DFT results

At the rev-vdW-DF2 level, an interstitial H atom beneath the tetragonal MoSi<sub>2</sub>(112) surface with Si termination (H: 1.2 at./nm², strongest-binding site ≤ 2.15 Å deep) shows a vibrational frequency of H in the fixed host (lowest of three modes) of 493 cm⁻¹, a vibrational frequency of H in the fixed host (middle of three modes) of 1051 cm⁻¹ and a vibrational frequency of H in the fixed host (highest of three modes) of 1507 cm⁻¹. At the rev-vdW-DF2 level, atomic hydrogen occupying a subsurface interstice of the stepped Ir(211) facet (energetically most favourable site 2.15–4.3 Å into the slab, at 1.4 H atoms per square nanometre) shows a vibrational frequency of H in the fixed host (lowest of three modes) of 333 cm⁻¹, a vibrational frequency of H in the fixed host (middle of three modes) of 357 cm⁻¹ and a vibrational frequency of H in the fixed host (highest of three modes) of 396 cm⁻¹. According to rev-vdW-DF2, an interstitial H atom beneath the ScSi(010) surface with Sc termination (axes c < a < b, 1.7 H atoms/nm², most stable site up to 2.15 Å deep) has a vibrational frequency of H in the fixed host (lowest of three modes) of 572 cm⁻¹, a vibrational frequency of H in the fixed host (middle of three modes) of 1218 cm⁻¹ and a vibrational frequency of H in the fixed host (highest of three modes) of 1261 cm⁻¹. According to DFT (r2SCAN), an extra H atom in amorphous Ni50Zr50 (in one cell, at the most stable site, with nearby atoms Zr 2.05, Zr 2.09, Zr 2.16, Zr 2.16 Å away) (remark: a learned potential made the glass) has a vibrational frequency of H in the fixed host (lowest of three modes) of 891 cm⁻¹, a vibrational frequency of H in the fixed host (middle of three modes) of 951 cm⁻¹ and a vibrational frequency of H in the fixed host (highest of three modes) of 1295 cm⁻¹. According to rev-vdW-DF2, subsurface interstitial H under the Ru/Si-terminated CsCl-type RuSi(110) surface (the most weakly bound atom of an adsorbed layer of 9.6 H atoms/nm² (7 per cell), with the others left on the surface, most stable site up to 2.15 Å deep) has a vibrational frequency of H in the fixed host (lowest of three modes) of 772 cm⁻¹, a vibrational frequency of H in the fixed host (middle of three modes) of 898 cm⁻¹ and a vibrational frequency of H in the fixed host (highest of three modes) of 1070 cm⁻¹. At the rev-vdW-DF2 level, the transition state for H penetration into the Pd(111) surface (between the most stable absorbed states of H at depths ≤ 2.15 Å and 2.15–4.3 Å, at 1.7 atoms/nm²) shows a vibrational frequency of H in the fixed host (lower of two modes across the path) of 1384 cm⁻¹ and a vibrational frequency of H in the fixed host (higher of two modes across the path) of 1396 cm⁻¹. At the rev-vdW-DF2 level, H at a subsurface interstitial site of Rh(111) (H: 1.8 at./nm², strongest-binding site ≤ 2.15 Å deep) shows a vibrational frequency of H in the fixed host (lowest of three modes) of 614 cm⁻¹, a vibrational frequency of H in the fixed host (middle of three modes) of 948 cm⁻¹ and a vibrational frequency of H in the fixed host (highest of three modes) of 951 cm⁻¹. According to rev-vdW-DF2, subsurface interstitial H under the Ru(10-10) surface (1.4 H atoms/nm², most stable site 2.15 to 4.3 Å deep) has a vibrational frequency of H in the fixed host (lowest of three modes) of 807 cm⁻¹, a vibrational frequency of H in the fixed host (middle of three modes) of 929 cm⁻¹ and a vibrational frequency of H in the fixed host (highest of three modes) of 948 cm⁻¹.